Calculated properties

Compound; Space group; System; experimental value; Functional; Remark; Result
MgLa2Co2; Immm; -; -; DFT-r2SCAN; -; volume 22 Å³/atom
Co2AlSi2; P-3m1; Pd substituting for Co, 1 in 12; -; OFR2; doubtful: it includes the strain energy of another functional's geometry; substitution energy 0.5 eV
Zr4IrPt7Ag4; C2; pair in the far arrangement; -; MS-B86bl; doubtful: it includes the strain energy of another functional's geometry; interaction energy of the pair (negative for attraction) 0.052 eV
Heusler MnCo2Si; -; -; ordered moment 3.6 μB (L21, for Mn); DFT-r2SCAN; -; "density of states within about 0.4 eV of the Fermi level 0.290 states/eV per atom; spin polarisation near the Fermi level 89.41 %; largest spin moment on one atom 3.155 μB"
RbTlI2; R-3m; -; -; DFT-PBEsol; doubtful: it relaxed to a cell whose proportions differ from the given one's by over 8%; mean electron effective mass 0.40 m_e
(100)-oriented TiCo surface; Pnma; 5.2 Å slab; -; DFT-PBEsol; -; surface energy 2.6 J/m2
LaScSe2; R-3m; (11-20) surface, 15.9 Å film; -; DFT (LDA); -; calculated band gap 0.0 eV
Ta2W3MoN6; Cm; -; -; DFT-r2SCAN; -; "lattice constant a 12.54 Å; lattice constant b 2.889 Å; lattice constant c 7.605 Å"
Ga4Al3In3P4Sb6; Cm; -; -; DFT-HSE06; doubtful: it includes the strain energy of another functional's geometry; energy of mixing from Ga2Al3P2Sb3 and Ga2In3P2Sb3 in the R3m structure -0.970 meV/atom
CaNi5; P6/mmm; -; -; DFT-PBEsol; -; "density of states within about 0.4 eV of the Fermi level 1.477 states/eV per atom; spin polarisation near the Fermi level -37.72 %; largest spin moment on one atom 0.483 μB"
(001)-oriented Ag4Cu surface; Cmcm; 8.0 Å slab; -; DFT-HSE06; doubtful: the k-mesh, or the interpolation on it, may be too coarse; density of states within about 0.2 eV of the Fermi level 0.249 states/eV per atom
InGaP2; R-3m; neutral antisite In on the P sublattice (next to 1 P), 32-atom simulation cell, with respect to the elemental phases; -; PET-OMat-S (machine-learned potential); -; formation energy 1.6 eV
Pd3Au3Ag; P63/m; neutral Ag-on-Pd antisite, 28-atom cell; -; DFT-PBEsol; doubtful: the average over energy may be far from the value at the Fermi level itself, and can even change the other way; density of states within about 0.4 eV of the Fermi level 0.605 states/eV per atom
LaPdAg2In4; R-3m; -; -; MACE-MPA-0 (machine-learned potential); -; formation energy -0.3 eV/atom
FeNiB; Ima2; -; -; PET-OMat-S (machine-learned potential); -; "shear modulus (Hill average) 95.09 GPa; Young's modulus (Hill average) 251.8 GPa; highest zone-centre vibration of the computed cell 503.1 cm⁻¹; Poisson's ratio (Hill average) 0.324; longitudinal speed of sound in a polycrystal 6.855 km/s; transverse speed of sound in a polycrystal 3.495 km/s"
In4AlGaF12; C2/m; -; -; DFT-r2SCAN; -; "mean distance from Al to its 6 nearest neighbours 1.807 Å; mean distance from Ga to its 6 nearest neighbours 1.890 Å"